We ran HSE06 ΔSCF on a Si atom (bonded to 4 Si at 2.36 to 2.43 Å; 2.6 Å from the defect's centre; 1.5 Å into the Si from the interface) at interstitial H (charge -1; 0.5 Å into the amorphous SiO2 from the interface) in a stack of SiO<sub>2</sub> layer on the (111) surface of silicon (remark: atoms' shifts narrowly missed their lab check; one small model of the interface; the frozen core made Si's shifts 12% too large in test molecules) and found that its core-level Si 2p binding-energy shift (relative to the mean line inside the Si without the defect) is -0.99 eV.